| crystal | case | functional | remark | result |
|---|---|---|---|---|
| pristine Ir(111) | ordered monolayer of the carboxylic acid C12H24O3 (R-COOH → RCOO* + ½ H2, R = 11-hydroxyundecyl) | rev-vdW-DF2 | not checked against measurements; a thicker slab probably binds a little more strongly; a small difference, which magnifies errors | incremental reaction energy per added molecule (3.93 → 4.49 nm⁻², negative if exothermic) -1.8 eV; incremental reaction energy per added molecule (4.49 → 5.24 nm⁻², negative if exothermic) -1.2 eV |
| clean rutile TiO2(110) | ordered monolayer of the thiol C6H5F9S (R-SH → RS* + H*, R = 1H,1H,2H,2H-perfluorohexyl, H* on a surface anion) | rev-vdW-DF2 | not checked against measurements; sensitive to the slab's thickness; a small difference, which magnifies errors; at one density or more, protons moved, so the layer isn't quite the equation's product | incremental reaction energy per added molecule (2.61 → 3.49 nm⁻², negative if exothermic) -1.4 eV |